Simulation summary

[PET-OMat-S (machine-learned potential)] Mn3Co5 (space group #25), +4.5% equibiaxial strain in (001), other strain components zero: strain energy = 32.12 meV atom⁻¹, mean biaxial stress (tension positive) = 12.37 GPa
[r2SCAN] Fe4Ni2ZnGa (space group #115): magnetic moment per atom = 1.33 μ_B/atom
[optB86b-vdW] Y2SiGe (space group #38): DOS within ~0.2 eV of EF = 0.497 states/eV per atom, average Fermi velocity = 4.494 10⁵ m/s
[PET-OMat-S (machine-learned potential)] Ni4Ag3 (space group #139): VRH shear modulus G = 43.72 GPa, VRH Young's modulus = 118.2 GPa, stiffness matrix element C11 = 194.8 GPa, stiffness matrix element C12 = 86.79 GPa, stiffness matrix element C13 = 122.7 GPa, stiffness matrix element C33 = 148.6 GPa
[PBEsol] Ca2CoCuO4 (space group #71), ordered, space group Immm, 50% unlike pairs: magnetic moment per atom = 0.31 μ_B/atom
[PBEsol] Zr8Au4Zn3Hg (space group #71): formation enthalpy = -0.41 eV atom⁻¹
[r2SCAN] In3RbNa2BiAs (space group P3m1): mass density = 4.534 g/cc, mean nearest-neighbour (NN) spacing = 3.054 Å, lattice parameter a = 5.514 Å, c-axis length = 10.57 Å, ⟨dNN⟩ (In site, 11-fold coordination) = 3.503 Å
[r2SCAN] Ga2Al4N5P (space group P3m1): formation enthalpy = -1.04 eV atom⁻¹